formula & symmetry & case & method & shortest Pd–Pd distance [Å] & closest Pd···Cu contact [Å] & closest Pd···Al contact [Å] & shortest Cu–Cu distance [Å] & closest Cu···Al contact [Å] & shortest Al–Al distance [Å] \\
\hline
tetragonal CuAl$_{2}$ (copper dialuminide) & #140 & randomly distributed substitutional Pd on Cu sites, defect-to-lattice-site ratio 11.9:100, corresponding to 36% of the copper positions & PBEsol & 2.54 & 2.39 & 2.54 & 2.32 & 2.52 & 2.69 \\